Ca2Ti2MnO8 (C2/m), (110) surface, 15.6 Å film by optB88-vdW => ionization energy 5.46 eV
fluorite CdF2 (1 1 0), film thickness 7.5 Å by PBE => ionization energy 7.17 eV; vs measured: CdF2 (Fm-3m): ionisation energy = 11.7 eV (photoemission threshold, UPS)
rhombohedral ordered InP0.4As0.6 (11-20) (R3m, No. 160), film thickness 4.3 Å by PBE => ionization energy 5.21 eV
monoclinic O3 Sn1 Zn1 (0 0 1) (C2/m, No. 12), film thickness 15.1 Å by PBEsol => ionization energy 7.74 eV
monoclinic In1 O3 Sc1 (1 0 0) (C2/m, No. 12), film thickness 23.0 Å by PBEsol => ionization energy 6.20 eV
tetragonal B1 Li1 O2 (1 1 0) (I-42d, No. 122), film thickness 8.9 Å by rSCAN => ionization energy 6.92 eV
Si (0 0 1), 12.2 Å slab, dangling bonds saturated with H by r2SCAN => ionization energy 5.13 eV
monoclinic ordered In0.8Ga0.2P0.8As0.2 (0 1 0) (Cm, No. 8), film thickness 8.2 Å by SCAN => ionization energy 5.40 eV
SnTeSe, sheet by PBE (remark: doubtful) => ionization energy 5.53 eV
orthorhombic Au2 O3 (0 1 0) (Fdd2, No. 43), film thickness 9.6 Å by PBEsol => ionization energy 6.56 eV
trigonal Ca1 Mg2 Sb2 (10-11) (P-3m1, No. 164), film thickness 7.1 Å by PBE => ionization energy 4.98 eV
monoclinic K1 La1 O3 Pd1 (1 0 0) (C2/m, No. 12), film thickness 6.5 Å by PBE => ionization energy 2.89 eV
cubic Cd1 O1 (0 0 1) (Fm-3m, No. 225), film thickness 9.4 Å by r2SCAN => ionization energy 4.98 eV
Mo1 Se2, substitutional phosphorus impurity at the selenium site (P_Se) in a sheet, 7.14% P substitution by PBE => ionization energy 5.23 eV
Ta2O5 (Pmmn), (010) surface, 13.1 Å film by optB86b-vdW => ionization energy 5.78 eV
tetragonal Se1 Tl1 (1 0 1) (I4/mcm, No. 140), film thickness 10.3 Å by LDA (remark: doubtful: the cells may differ in a second way, such as a distortion that only some of them made, so their differences needn't come from the stated change) => ionization energy 5.17 eV